DFT results

Ca4N2HCl [R-3m]
functional: r2SCAN meta-GGA
mean electron effective mass: 0.82 m_e

Sr2HfPbO6 [R3]
functional: DFT (PBEsol)
mean electron effective mass: 0.50 m_e

Pb6SiS8 [F-43m]
functional: DFT (PBEsol)
remark: doubtful
mean electron effective mass: 0.42 m_e

Te2As2Se [R-3m]
functional: rev-vdW-DF2
remark: doubtful: the gap is so narrow that the bands may be inverted
mean electron effective mass: 0.07 m_e

Pb3HfMn2O9 [P-3m1]
functional: r2SCAN meta-GGA
remark: doubtful
mean electron effective mass: 0.69 m_e

CSe [Pnma], at 1 GPa
functional: r²SCAN+rVV10
mean electron effective mass: 0.87 m_e

Al4CO4 [Cmc21], +1% biaxial strain in the (001) plane
functional: r2SCAN meta-GGA
mean electron effective mass: 0.39 m_e

Ca2WSeO8 [P2/c]
functional: r2SCAN meta-GGA
mean electron effective mass: 1.07 m_e

Ba2AlAgO4 [P4/mmm]
functional: LMBJ
mean electron effective mass: 0.65 m_e

Al5GaP5As [Pmm2]
functional: r2SCAN meta-GGA
mean electron effective mass: 0.32 m_e

Zr2N2O [I4/mmm], +2% equibiaxial strain in (100)
functional: HSE06 hybrid DFT
remark: doubtful
mean electron effective mass: 0.38 m_e

Rb2PbBr2I2 [I4/mmm]
functional: AM05
mean electron effective mass: 0.25 m_e